When TiMoGeC3 (P3m1, trigonal) (under biaxial strain of +0.8% in the (0001) plane) is calculated with r²SCAN (remark: without LO-TO splitting), the highest zone-center phonon is 748 cm-1.
We ran r²SCAN on LaPtSn (P-6m2, hexagonal) (under biaxial strain of -2.4% in the (11-20) plane) and found that its density of states within about 0.2 eV of the Fermi level is 0.392 states/eV per atom, its mean Fermi velocity is 5.085 10⁵ m/s and its mean in-plane stress, positive in tension is -2.413 GPa.
We ran r2SCAN+D4 on BaLa2S4 (Fd-3m, cubic) and found that its electron effective mass is 0.67 m_e.
We ran optB88-vdW on Ge5C (Imm2, orthorhombic) and found that its density of states within about 0.4 eV of the Fermi level is 0.076 states/eV per atom.
When lanthanum chromate(V) (LaCrO4) (I41/a, tetragonal) is calculated with r²SCAN, the volume is 13 Å³/atom.
We ran GGA-PBEsol on NbRh3Ge2 (P4/mmm, tetragonal) and found that its lowest optical phonon at the zone centre (negative if imaginary) is 79.99 cm⁻¹.
We ran HSE on BaLaZn2Si2 (C2/m, monoclinic) and found that its calculated band gap is 0.0 eV.
When sodium hexafluorozirconate (Na2ZrF6) (P-31m, trigonal) is calculated with r2SCAN+D3(BJ) (remark: doubtful), the hole mass (harmonic mean over directions) is 8.016 m_e.
When In2ZrN2 (R-3m, rhombohedral) is calculated with r2SCAN+rVV10, the calculated smallest direct gap is 0.298 eV.
We ran vdW-DF3-opt1 on alpha-nitrogen (N) and found that its volume is 20 Å³/atom.
When CsKH2S2 (Pm) (+2% biaxial strain in the (100) plane, other dimensions held) is calculated with GGA-PBEsol (remark: without LO-TO splitting), the highest zone-center phonon is 2567 cm-1.
We ran r²SCAN on LuGa3SiGe3O14 (C2/m, monoclinic) and found that its mean distance from Lu to its 2 nearest neighbours is 2.254 Å and its mean distance from Ga to its 2 nearest neighbours is 1.988 Å.
We ran HSE on Zr2MoAg (P4/mmm, tetragonal) and found that its volume is 20 Å³/atom.
We ran HSE on BaAgGaGe2 (I-4m2, tetragonal) and found that its calculated band gap is 0.0 eV.
When InGa2BAs2P2 (Cm, monoclinic) is calculated with PET-OMat-S (machine-learned potential), the formation energy is -0.1 eV/atom.
We ran PET-OMat-S (machine-learned potential) on LiLu2RuO6 (P21/c) (-0.8% uniaxial strain along [010]) (remark: without LO-TO splitting) and found that its highest zone-center phonon is 661 cm-1.
When boron sulfide (B2S3) (Cmc21, orthorhombic) (-0.5% [100] uniaxial strain) is calculated with HSE, the calculated band gap is 3.0 eV. In the lab, unstrained B2S3 (phase not stated) shows a band gap of 3.7 eV.
When Au2Cu (P4/nmm, tetragonal) is calculated with HSE, the lowest optical phonon at the zone centre (negative if imaginary) is 50.19 cm⁻¹.
When CsLiSe (P-6m2, hexagonal) is calculated with GGA-PBEsol, the bulk modulus is 22 GPa.
We ran GGA-PBEsol on Al3GaSi2O10 (Pnn2, orthorhombic) and found that its electron effective mass is 0.42 m_e.
When NiAu (P4/nmm) (at 8 GPa) is calculated with GGA-PBEsol, the volume is 13 Å³/atom.
We ran r2SCAN+D3(BJ) on Ta2Sn2S7Se (P3m1) (+1.5% uniaxial strain along [11-20]) and found that its lattice constant a is 3.533 Å, its lattice constant c is 23.84 Å, its density is 5.761 g/cm³, its mean distance to the nearest neighbour is 2.520 Å, its shortest distance from S to its first shell of neighbours is 2.486 Å and its longest distance from S to its first shell of neighbours is 2.548 Å.
We ran r2SCAN+rVV10 on Ba2CuNiO4 (C2/m) (-3% biaxial strain in the (001) plane) and found that its largest spin moment on one atom is 0.559 μB, its energy relative to the unstrained cell is 19.30 meV/atom and its mean in-plane stress, positive in tension is -6.960 GPa.
When K5PS (P4/mmm) is calculated with SOGGA, the shear modulus (Hill average) is 11.54 GPa, the Young's modulus (Hill average) is 28.66 GPa, the elastic constant C11 is 37.58 GPa, the elastic constant C12 is 6.11 GPa and the elastic constant C13 is 13.01 GPa.
When Sr3CaAu4As4 (C2/m, monoclinic) is calculated with PBEsol+D3(BJ) (remark: doubtful: it includes the strain energy of another functional's geometry), the energy of mixing from SrAuAs and CaAuAs in the P63/mmc structure is 4.112 meV/atom.
We ran PET-OMat-S (machine-learned potential) on NbSi3CGe3 (R3m, rhombohedral) (remark: without LO-TO splitting) and found that its highest zone-center phonon is 579 cm-1.
When Ag2MnSbS4 (I-42m, tetragonal) is calculated with LDA, the magnetic moment is 0.5 μB/atom.
When Ti2TaCd (Fm-3m, cubic) is calculated with MACE-MPA-0 (machine-learned potential), the volume is 18 Å³/atom.
When ZrNbMo (Imma, orthorhombic) is calculated with HSEsol, the calculated band gap is 0.0 eV.
We ran HSE12+SOC on In4NSb3 (Amm2, orthorhombic) and found that its density of states within about 0.2 eV of the Fermi level is 0.158 states/eV per atom.
We ran r²SCAN on CdMgSSe (P3m1) (remark: without LO-TO splitting) and found that its highest zone-center phonon is 370 cm-1.
We ran HSE on SrAg2Si2 (I4/mmm, tetragonal) (remark: doubtful: it includes the strain energy of another functional's geometry) and found that its formation energy is -0.3 eV/atom.